Simulation summary

According to PET-OMat-S (machine-learned potential), MgZnO2 in P4/nmm (4:4 superlattice) has an atomic volume of 9.9 Å3/atom. At the MS2 level, HfNb2Si6 in C222 shows an atomic volume of 14.9 Å3/atom. According to DFT-LDA, SrRhGa in P4/nmm (-0.75% biaxial strain in the (001) plane) has an atomic volume of 22.1 Å3/atom. According to AM05, WCuAl in P4/nmm has an atomic volume of 13.9 Å3/atom. According to HSE06 hybrid DFT, Ti3C2P in P6_3/mmc has an atomic volume of 11.5 Å3/atom. At the PET-OMat-S (machine-learned potential) level, LiHfIrSn in F-43m shows an atomic volume of 16.8 Å3/atom. According to SevenNet-l3i5 (machine-learned potential), BaMn2P2O in P4/mmm has an atomic volume of 17.3 Å3/atom. According to MACE-MPA-0 (machine-learned potential), Cd2ZnSe3 in Cc has an atomic volume of 27.9 Å3/atom.